{"compound": "amorphous Zr2Al2O7", "system": "reaction Zr-O + HBr → Zr-Br + H-O of one molecule with one Zr-O bond, at one 2.15 Å bond picked for a low transition state, with the attacked Zr bonded to 7 O, and the leaving O to 2 Al and 1 Zr at angles of 103° and 129° to the bond, in the product", "method": "r2SCAN+rVV10", "remark": "a learned potential made the glass; other bonds change too; the molecule splits at another bond first; the attacked bond doesn't fully break", "Zr(attacked)–O(leaving) distance [Å]": 2.37, "separation between the Zr under attack and the incoming molecule's Br [Å]": 3.08, "distance d(Br–H) between the molecule's Br and the H being transferred [Å]": 2.44, "separation between the departing oxygen and the hydrogen being transferred [Å]": 1.01}
{"compound": "bilayer of GaSe-type Ga2SSe (Se-Ga-Ga-S from the bottom) on HfS2 in AbC CaaC stacking", "system": "stacking sequence read from the bottom up, capital letters denote anions, lattice-matched by strain", "method": "HSE06-D3(BJ) on r2SCAN+rVV10 geometries", "remark": "not checked against measurements; sensitive to the layer spacing, which this method didn't relax", "energy relative to AbC AbbA stacking [meV per unit cell]": 105.23}
{"compound": "AlTi", "space_group": "P4/mmm, #123", "system": "freestanding 1.39-nm-thick (111)-oriented thin film, 6 atomic layers thick, indices refer to the four-atom unit cell", "method": "r2SCAN", "remark": "not checked against measurements; magnetic here, unlike the bulk, perhaps spuriously", "energy per atom relative to the bulk crystal at 0 K [eV atom⁻¹]": 0.244, "excess energy per unit nominal surface area at 0 K [J m⁻²]": 1.69}
{"compound": "aqueous-phase conversion of [La(C2O4)(H2O)6]⁺ to [La(C2O4)(OH)(H2O)5] with release of H⁺", "system": "ligand, in any protonation state: oxalate", "method": "ωB97M-V/SMD//B3LYP-D4 with 12 explicit outer waters", "remark": "this method missed its lab check; the method's mean absolute error on like measurements is 1.6 log units", "acid dissociation constant (pKa) at 25 °C": 9.4, "Δ_rG° at 25 °C [kJ/mol]": 53.9}
{"compound": "first transition state in the aqueous cleavage of the Si-C bond of Si(OH)3-CH2F (a cluster model of a low-k film, as made or after a plasma) by HF2⁻", "system": "3 further explicit waters, etchant at 1 mol/L, associative path; at this point: Si-F forms and H transfer", "method": "B3LYP-D4/C-PCM", "distance between the central Si and the leaving C [Å]": 1.894, "unsigned wavenumber of the imaginary mode [cm-1]": 108, "forming Si–F bond distance [Å]": 2.216, "forming bond–leaving group bond angle [deg]": 78}
{"compound": "wurtzite AlN with Zn on 4.17% of the cation sites and Ge on 4.17% of the cation sites", "system": "stress-free, one quasi-random Al44Zn2Ge2N48 cell, uniform polarization reversal through the layered hexagonal structure", "method": "LDA", "remark": "not checked against measurements", "switching barrier E_b [meV per formula unit]": 222.3, "energy of the switched state relative to the initial state, with the dopant sites unchanged [meV per formula unit]": 1.8, "c-axis spontaneous polarization, half the polarization change on switching [μC/cm2]": 136.6}
{"compound": "O vacancy in the vicinity of the a-Al2O3/a-ZrO2 interface", "system": "0.6 Å into the amorphous ZrO2 from interface 1, total charge +2, reaction: H in the O vacancy + H on a nearby anion → the vacancy + H2", "method": "r2SCAN + transition-state theory with a kT/h prefactor", "remark": "one path at one site in one model; the products have a lower arrangement; not checked against measurements", "log10 of the ZPE-corrected reverse rate constant in s⁻¹ at 125 °C": -1.5, "log10 of the ZPE-corrected reverse rate constant in s⁻¹ at 400 °C": 4.6}
{"compound": "defect complex of C_O and H near the interface of amorphous HfO2 on amorphous InGa3Zn2O8", "system": "in the amorphous InGa3Zn2O8, 6.8 Å away from interface 2", "method": "HSE06", "remark": "one site in one model; includes a wider rearrangement of the stack; an unsure charge correction; not checked against measurements", "hydrogen binding energy (positive when bound, relative to the free atom) for a charge-conserving reaction at q = +3 [eV]": 3.86}
{"compound": "reaction Si3H8* → SiH3SiH2* + SiH3* on Co/Si-terminated CoSi(100) precovered with 8.5 Cl per nm²", "system": "lateral cell area: 1.17 nm²", "method": "RPBE//rev-vdW-DF2", "remark": "not checked against measurements; the surface itself rearranges; it may split as it lands; the layer rearranges into a higher form than its reference, and a lower one may exist", "surface reaction energy ΔE, each adsorbate in its own cell [eV]": 2.91}
{"compound": "wurtzite AlN", "system": "vacancy–Si complex (V_N–Si_Al), total spin moment of 1 μB in the +1 charge state and 0 μB in the 0 charge state", "method": "HSE06", "remark": "such barriers missed their lab check, and real ones can be far lower", "classical electron trapping barrier from configuration-coordinate potential energy curves, defect charge +1 before capture [eV]": 0.54, "Marcus barrier for electron capture in charge state +1 [eV]": 0.40}
{"compound": "non-crystalline In–Ga–Zn oxide with [In]:[Ga]:[Zn] = 3:2:1", "system": "O atom (bonded to 2 Ga and 1 Zn; 3.53 Å from the defect) at an O vacancy holding one H (charge -1; as H on metal; the missing O was bonded to 2 In, 1 Ga and 1 Zn; nearest metals Ga at 1.6 Å, In at 2.1 Å, In at 2.2 Å, Zn at 2.9 Å and Zn at 3.0 Å)", "method": "LAK on r2SCAN geometries", "remark": "such values missed their lab check; a learned potential made the glass; it may ionize in a larger cell; metals trap two of the electrons, and in HSE06 such forms are almost never as stable as charge +1", "C_Q(¹⁷O) [MHz]": 5.18}
{"compound": "non-crystalline In–Ga–Zn oxide with [In]:[Ga]:[Zn] = 1:4:1", "system": "Zn atom (bonded to 4 O; 2.76 Å from the defect) at an O vacancy (charge 0; the missing O was bonded to 3 Ga; nearest metals Ga at 2.2 Å, Ga at 2.3 Å, Ga at 2.3 Å, Zn at 2.8 Å and Ga at 3.1 Å)", "method": "HSE06 on r2SCAN geometries", "remark": "such values missed their lab check; a learned potential made the glass; includes a lasting rearrangement of the glass", "⁶⁷Zn quadrupole coupling constant (C_Q) [MHz]": 21.2}
{"compound": "amorphous Ga-Zn oxide (Ga:Zn = 1:1)", "system": "O atom (bonded to 1 Ga and 2 Zn at 1.82 to 1.95 Å) (the 2nd highest in coupling of 3 such), defect-free, quenched sample 5", "method": "r2SCAN with semicore states", "remark": "such values missed their lab check; a learned potential made the glass", "C_Q(¹⁷O) [MHz]": 4.47}
{"compound": "non-crystalline Si4O5N2", "system": "reaction Si-N + H2 → Si-H + H-N of one molecule with one Si-N bond, at the TS, attacked Si[2O, 2N] on a representative 1.74 Å bond, leaving N[3Si] at 115° and 126° to the bond", "method": "r2SCAN+rVV10", "remark": "a learned potential made the glass; the highest of 3 saddles", "Si(attacked)–N(leaving) distance [Å]": 1.91, "Si–H distance (attacked atom to the molecule's attacking atom) [Å]": 1.77, "interatomic distance between the reacting molecule's attacking H and the migrating H [Å]": 2.05, "separation between the departing nitrogen and the hydrogen being transferred [Å]": 1.03}
{"compound": "non-crystalline In–Ga–Zn oxide with [In]:[Ga]:[Zn] = 1:3:6", "system": "Zn atom (bonded to 4 O; 2.19 Å from the defect) at an O vacancy (charge +2; the missing O was bonded to 1 In and 3 Zn; nearest metals Zn at 2.2 Å, Zn at 2.2 Å, Zn at 2.3 Å, In at 2.4 Å and Zn at 3.0 Å)", "method": "r2SCAN", "remark": "not checked against measurements; a learned potential made the glass; includes a lasting rearrangement of the glass; without the cell's charged background, about 0.2 eV higher per unit of positive charge; with the core hole its sign may differ", "initial-state chemical shift of the Zn 1s binding energy from its mean in the defect-free film [eV]": 0.32, "Zn 1s binding energy shift in the initial-state approximation, relative to the same atom without the defect [eV]": 0.26}
{"compound": "the reaction MoOCl3* → MoOCl2* + Cl* on Mo(110) precovered with 10.7 H per nm²", "system": "1.12 nm² cell", "method": "rev-vdW-DF2", "remark": "the barrier may be too low, as DFT didn't follow the whole path", "Mo-Cl separation at the saddle point for the dissociating bond [Å]": 2.76, "imaginary frequency of the transition state (magnitude, rigid slab) [cm-1]": 34, "Q_ads^TS (Bader, net) [e]": -1.64, "ZPE correction to E_a,fwd [eV]": -0.01}
{"compound": "TS of the protolysis Rh(CH2CHCH2)(CO)2(g) + PH3(g) → Rh(PH2)(CO)2(g) + CH3CHCH2(g)", "system": "step 1 of 2 on the singlet surface", "method": "ωB97X-D3(BJ)", "imag. freq. (abs. value) [cm-1]": 281, "length of the extra rhodium-hydrogen bond connecting the two reaction partners [Å]": 1.63, "MBO of the extra Rh–H bond between the two reactants": 0.54, "sum of Hirshfeld atomic charges Σq over the fragment from reactant 1 [e]": 0.14}
{"compound": "reaction intermediate for the protolytic cleavage Ta(OH)3Br2 + H2O → Ta(OH)4Br + HBr (gas phase)", "system": "singlet spin state, no reacting bonds other than H–O (old) and Ta–O (new)", "method": "r2SCAN-D4//ωB97X-D3(BJ)", "remark": "not checked against measurements", "enthalpy relative to the separated reactants at 298 K [kJ/mol]": -22.1}
{"compound": "rutile SnO2", "space_group": "P42/mnm", "system": "Ni on Sn's site, charge -1, spin 3/2, about D2h symmetry, nucleus: O with 1 Ni at 2.03 Å and 2 Sn at 2.03 to 2.04 Å, 2.03 Å from the atom with the most spin, mean of 4 alike", "method": "r2SCAN on HSE06 geometries", "remark": "the ground state is unsure", "C_Q(¹⁷O) [MHz]": 6.01, "Voronoi spin population of the atom [electrons]": 0.127}
{"compound": "WSi2", "space_group": "I4/mmm", "system": "Fe migration by the vacancy mechanism, on W's site, paired with a vacancy of W", "method": "optB86b-vdW on r2SCAN geometries", "remark": "not checked against measurements; an upper bound; activation energies built on it missed their lab check", "activation energy for migration within the (001) plane [eV]": 6.50, "upper limit on the migration energy for diffusion in all three dimensions [eV]": 7.21, "peak energy of the highest impurity–vacancy exchange step, measured from the most strongly bound impurity–vacancy pair [eV]": 5.26}
{"compound": "aqueous conversion of [Zr(C6H8N3O2)(OH)3(H2O)] (capped octahedral, singlet, ligand bound by 1 amine N, 1 carboxyl O and 1 ring N, protonated at ring N) to [Zr(C6H8N3O2)(OH)3] (octahedral, singlet, ligand bound by 1 amine N, 1 carboxyl O and 1 ring N, protonated at ring N)", "system": "balanced by liquid water; ligand, in any protonation state: L-histidinate", "method": "ωB97M-V/SMD//B3LYP-D4 with 12 explicit outer waters and a learned potential's vibrations", "remark": "not checked against measurements; unsure by about 10 kJ/mol", "ΔG°(25 °C) [kJ/mol]": 23.0}
{"compound": "gas-phase dissociative electron attachment e⁻ + IrCp(CO)(NCMe) → Ir(CO)(NCMe) + Cp⁻", "system": "NCMe: acetonitrile", "method": "PBE0-D3(BJ)//ωB97X-D3(BJ)", "remark": "not checked against measurements", "thermodynamic threshold (T = 0 K) [eV]": 1.55}
{"compound": "the aqueous conversion of [La(C2H5O7P2)(H2O)5] (distorted dodecahedral, singlet, ligand bound by 3 phosphoryl O, protonated at alcohol O and phosphoryl O) to [La(C2H5O7P2)(H2O)6] (dodecahedral, singlet, ligand bound by 2 phosphoryl O, protonated at alcohol O and phosphoryl O)", "system": "balanced by liquid water; ligand, in any protonation state: 1-hydroxyethane-1,1-diphosphonate", "method": "ωB97M-V/SMD//B3LYP-D4 with no outer waters", "remark": "not checked against measurements", "ΔG°(25 °C) [kJ/mol]": 12.3}
{"compound": "transition state of the gas-phase protolysis Ru(CH3)Cp(CO)2 + HCl → Ru(CH3)Cl(CO)2 + CpH", "system": "along the singlet reaction coordinate", "method": "ωB97X-V", "imag. freq. (abs. value) [cm-1]": 118, "sum of Hirshfeld atomic charges Σq over the fragment from reactant 1 [e]": -0.06}